{"formula": "Al4 As1 P2 Sb1", "sg": "Amm2", "case": "Sb_{P}⁰ defect, 48 atoms per supercell, pure elements as reference", "xc": "DFT (PBEsol)", "defect formation enthalpy ΔH_f [eV]": 0.95}
{"formula": "Co2 La3 Sn7", "sg": "P2/m", "case": "Sn_{Co}⁰ defect, 24 atoms per supercell, pure elements as reference", "xc": "DFT (r2SCAN)", "defect formation enthalpy ΔH_f [eV]": 1.69}
{"formula": "Cr2PdTe6", "case": "neutral Cr vacancy in a sheet, 36-atom cell, from the pure elements", "xc": "DFT (PBEsol)", "defect formation enthalpy ΔH_f [eV]": 1.50}
{"formula": "Bi1 Co2 O6", "sg": "P-31m", "case": "Bi_{Co}⁰ defect, 27 atoms per supercell, pure elements as reference", "xc": "DFT (r2SCAN)", "defect formation enthalpy ΔH_f [eV]": 1.92}
{"formula": "Cu1 Nb1 Rh2", "sg": "P4/mmm", "case": "B_{i}⁰ defect, 32 atoms per supercell, pure elements as reference", "xc": "GAM", "remark": "doubtful: it includes the strain energy of another functional's geometry", "defect formation enthalpy ΔH_f [eV]": 1.48}
{"formula": "Ga8AsSb7", "sg": "P2", "case": "neutral As-on-Ga antisite (site 2 of 4), 32-atom cell, from the pure elements", "xc": "DFT (LDA)", "remark": "doubtful: it includes the strain energy of another functional's geometry", "defect formation enthalpy ΔH_f [eV]": 1.45}
{"formula": "TiMo6Co", "sg": "C2/m", "case": "neutral Co-on-Mo antisite (next to 2 Co, 10 Mo and 2 Ti), 24-atom cell, from the pure elements", "xc": "DFT (PBEsol)", "defect formation enthalpy ΔH_f [eV]": 0.33}
{"formula": "PtAu2Cu4", "sg": "I4/mmm", "case": "neutral Cu-on-Au antisite, 28-atom cell, from the pure elements", "xc": "PET-MAD-S 1.6 (machine-learned potential)", "defect formation enthalpy ΔH_f [eV]": 0.33}
{"formula": "Cd1 Cs2 F6 K1", "sg": "C2/m", "case": "O_{i}⁰ defect, 30 atoms per supercell, pure elements as reference", "xc": "hybrid DFT (HSE06)", "remark": "doubtful: it includes the strain energy of another functional's geometry", "defect formation enthalpy ΔH_f [eV]": 2.04}
{"formula": "Pt4 Si4 Ti3 Zr1", "sg": "Pm", "case": "Va_{Ti}⁰ defect (site 2 of 3), 24 atoms per supercell, pure elements as reference", "xc": "DFT (r2SCAN)", "defect formation enthalpy ΔH_f [eV]": 3.12}
{"formula": "Co1 Ir1 La1 O6", "sg": "P312", "case": "Va_{O}⁰ defect, 27 atoms per supercell, pure elements as reference", "xc": "DFT (PBEsol)", "defect formation enthalpy ΔH_f [eV]": 2.77}
{"formula": "Br1 Cr1 Se1", "sg": "P3m1", "case": "Va_{Se}⁰ defect, 27 atoms per supercell, pure elements as reference", "xc": "DFT (LDA)", "remark": "doubtful: it includes the strain energy of another functional's geometry", "defect formation enthalpy ΔH_f [eV]": 2.97}
{"formula": "Ta3Nb2VC6", "sg": "C2/m", "case": "neutral Nb vacancy, 36-atom cell, from the pure elements", "xc": "DFT (PBEsol)", "defect formation enthalpy ΔH_f [eV]": 4.58}
{"formula": "Ba1 Bi1 Hg1 Rb1", "sg": "F-43m", "case": "Ba_{Rb}⁰ defect, 32 atoms per supercell, pure elements as reference", "xc": "SOGGA11", "remark": "doubtful", "defect formation enthalpy ΔH_f [eV]": -1.05}
{"formula": "Ag1 Ga2 Li1 Se4", "sg": "I-4", "case": "Va_{Ga}⁰ defect (site 2 of 2), 32 atoms per supercell, pure elements as reference", "xc": "r2SCAN+D3(BJ)", "remark": "doubtful: it includes the strain energy of another functional's geometry", "defect formation enthalpy ΔH_f [eV]": 4.67}
{"formula": "Hf3 Pt1 S4 Se4", "sg": "Cm", "case": "Va_{Se}⁰ defect (site 3 of 4), 24 atoms per supercell, pure elements as reference", "xc": "r2SCAN+rVV10", "remark": "doubtful: it includes the strain energy of another functional's geometry", "defect formation enthalpy ΔH_f [eV]": 1.92}
{"formula": "ScAl5N6", "sg": "P31m", "case": "neutral Al vacancy (site 2 of 2), 36-atom cell, from the pure elements", "xc": "hybrid DFT (HSE06)", "defect formation enthalpy ΔH_f [eV]": 10.09}
{"formula": "Al2 Cu2 Ni1 Pt1 Ti2", "sg": "P-4m2", "case": "Al_{Ni}⁰ defect, 32 atoms per supercell, pure elements as reference", "xc": "SevenNet-0 (machine-learned potential)", "defect formation enthalpy ΔH_f [eV]": 0.58}
{"formula": "B6 Ca1 W2", "sg": "Immm", "case": "Va_{B}⁰ defect (3-fold site), 27 atoms per supercell, pure elements as reference", "xc": "DFT (PBEsol)", "defect formation enthalpy ΔH_f [eV]": 2.70}
{"formula": "Hf4AuSnN2", "sg": "P-6m2", "case": "neutral Sn vacancy, 32-atom cell, from the pure elements", "xc": "DFT (PBEsol)", "defect formation enthalpy ΔH_f [eV]": 2.13}
{"formula": "As2 Ga3 In1 Sb2", "sg": "C2", "case": "In_{As}⁰ defect, 32 atoms per supercell, pure elements as reference", "xc": "optB88-vdW", "remark": "doubtful: it includes the strain energy of another functional's geometry", "defect formation enthalpy ΔH_f [eV]": 1.78}
{"formula": "Ca3 Pt1 Zn8", "sg": "R-3m", "case": "Va_{Ca}⁰ defect (16-fold site), 48 atoms per supercell, pure elements as reference", "xc": "MS-B86bl", "remark": "doubtful: it includes the strain energy of another functional's geometry", "defect formation enthalpy ΔH_f [eV]": 1.69}
{"formula": "Cd1 Cl2 O1 Pb1", "sg": "P2_1/c", "case": "Cd_{Pb}⁰ defect, 40 atoms per supercell, pure elements as reference", "xc": "DFT (PBEsol)", "defect formation enthalpy ΔH_f [eV]": 1.20}
{"formula": "Al3 Fe1 Si2", "sg": "I4cm", "case": "Va_{Al}⁰ defect (9-fold site), 24 atoms per supercell, pure elements as reference", "xc": "SevenNet-l3i5 (machine-learned potential)", "defect formation enthalpy ΔH_f [eV]": 0.75}
{"formula": "Ge3 Si11", "sg": "Cm", "case": "Va_{Si}⁰ defect (site 3 of 11), silicon-rich, 28 atoms/cell", "xc": "vdW-DF3-opt1", "remark": "doubtful: it includes the strain energy of another functional's geometry", "defect formation enthalpy ΔH_f [eV]": 2.86}
{"formula": "Ge13C", "sg": "I-4m2", "case": "neutral Ge vacancy (site 2 of 7), 28-atom cell, C-rich", "xc": "DFT (r2SCAN)", "defect formation enthalpy ΔH_f [eV]": 2.70}
{"formula": "Al1 Ga2 In4 P7", "sg": "R3m", "case": "Al_{Ga}⁰ defect (site 1 of 2), 42 atoms per supercell, pure elements as reference", "xc": "hybrid DFT (HSE06)", "remark": "doubtful: it includes the strain energy of another functional's geometry", "defect formation enthalpy ΔH_f [eV]": -0.47}
{"formula": "Fe1 O6 Ta2", "sg": "C2/m", "case": "Va_{O}⁰ defect (next to 1 Ta), 36 atoms per supercell, pure elements as reference", "xc": "hybrid DFT (HSE06)", "remark": "doubtful: it includes the strain energy of another functional's geometry", "defect formation enthalpy ΔH_f [eV]": 6.55}
{"formula": "ordered Ga0.5Al0.5Sb", "sg": "C222", "case": "Va_{Sb}⁰ defect (site 1 of 2), 24 atoms per supercell, pure elements as reference", "xc": "DFT (LDA)", "remark": "doubtful: it includes the strain energy of another functional's geometry", "defect formation enthalpy ΔH_f [eV]": 3.28}
{"formula": "Cd3 Hg1 Se6 Zn2", "sg": "Cm", "case": "Va_{Se}⁰ defect (next to 1 Cd, 1 Hg and 2 Zn), 36 atoms per supercell, pure elements as reference", "xc": "rMS-RPBEl", "remark": "doubtful: it includes the strain energy of another functional's geometry", "defect formation enthalpy ΔH_f [eV]": 1.50}
{"formula": "In2Ga2P3As", "sg": "Pm", "case": "neutral As-on-P antisite (site 2 of 6), 32-atom cell, from the pure elements", "xc": "DFT (r2SCAN)", "defect formation enthalpy ΔH_f [eV]": 0.02}
{"formula": "Al5 Ni2 Ta1 Ti2", "sg": "P4/mbm", "case": "Ta_{Ni}⁰ defect, 40 atoms per supercell, pure elements as reference", "xc": "MS-B86bl", "remark": "doubtful: it includes the strain energy of another functional's geometry", "defect formation enthalpy ΔH_f [eV]": 2.84}